cubic Ba2HfSnO6 in Fm-3m, carriers: electrons; a calculation of masses (PBEsol's bands fitted to HSE06's, without spin-orbit coupling); effective mass m* of electrons along the axis of smallest mass from the HSE06 hybrid functional 0.37 m₀; effective mass m* of electrons along the axis of largest mass from the HSE06 hybrid functional 0.37 m₀; electron density-of-states effective mass (HSE06) 0.36 m₀; assured HSE06 electron DOS effective mass 0.36 m₀; n-type Fermi surface complexity factor Nv*K* from HSE06 1.0; assured HSE06 conduction-band complexity factor 1.0
monoclinic CaMgTi2O6 in P2_1/m; r2SCAN, of the electrons alone, at long wavelengths; n 2.374; optical anisotropy Δn 0.052